DFT results

- FeTaGe in Pnma: r2SCAN ratio of the second-largest to the largest principal plasma energy 0.96, solar absorptivity of a planar surface 45 %, visible light transmittance of a film 10 nm thick 25 %, plasmonic quality factor −ε1/ε2 at 633 nm 0.00, power reflection coefficient at 633 nm 51 %, reflectivity difference ΔR between polarisations at λ = 633 nm 4 points
- VNbC2 in R-3m: r2SCAN magnetic moment per atom 0.00 μ_B/atom
- Au3Pd4 in Immm: PBEsol bulk modulus 192 GPa
- LiBC4N4 in P-43m: r2SCAN electronic dielectric constant 2.14, frequency of the lowest Γ-point optical mode 69 cm^-1, highest optical phonon frequency for q → 0 including the nonanalytic term 2334 cm^-1